Within ωB97M-V//ωB97X-D3(BJ), gaseous AlCl2Br (name: bromodichloroaluminium) is found to have a proportion of Al 3s character in the extra electron's orbital in the optimised anion structure of 38 %, a proportion of Al 3p character in the extra electron's orbital in the optimised anion structure of 27 %, a proportion of Cl 3p character in the extra electron's orbital in the optimised anion structure of 16 %, a proportion of Br 4p character in the extra electron's orbital in the optimised anion structure of 10 %, a proportion of the added electron's orbital lying outside the occupied shells of the free atoms at the optimized anion geometry of 9 % and an excess-electron orbital RMS radius (optimised anion) of 2.1 angstrom.
Within ωB97M-V//ωB97X-D3(BJ), gaseous AlF3 (name: aluminium trifluoride) is found to have a proportion of Al 3s character in the extra electron's orbital in the optimised anion structure of 46 %, a proportion of Al 3p character in the extra electron's orbital in the optimised anion structure of 27 %, a proportion of F 2p character in the extra electron's orbital in the optimised anion structure of 13 %, a proportion of the added electron's orbital lying outside the occupied shells of the free atoms at the optimized anion geometry of 13 % and an excess-electron orbital RMS radius (optimised anion) of 1.9 angstrom.
gaseous AlCl(OH)2 (name: chlorodihydroxoaluminium) was studied in ωB97M-V//ωB97X-D3(BJ), where its proportion of Al 3s character in the extra electron's orbital in the optimised anion structure equals 36 %, its proportion of Al 3p character in the extra electron's orbital in the optimised anion structure equals 28 %, its proportion of O 2p character in the extra electron's orbital in the optimised anion structure equals 8 %, its proportion of Cl 3p character in the extra electron's orbital in the optimised anion structure equals 8 %, its proportion of the added electron's orbital lying outside the occupied shells of the free atoms at the optimized anion geometry equals 13 % and its excess-electron orbital RMS radius (optimised anion) equals 2.1 angstrom.
Within ωB97M-V//ωB97X-D3(BJ), gaseous AlCl2(OiPr) (name: dichloro(isopropoxo)aluminium) is found to have a proportion of Al 3s character in the extra electron's orbital in the optimised anion structure of 36 %, a proportion of Al 3p character in the extra electron's orbital in the optimised anion structure of 34 %, a proportion of Cl 3p character in the extra electron's orbital in the optimised anion structure of 16 %, a proportion of the added electron's orbital lying outside the occupied shells of the free atoms at the optimized anion geometry of 7 % and an excess-electron orbital RMS radius (optimised anion) of 2.0 angstrom.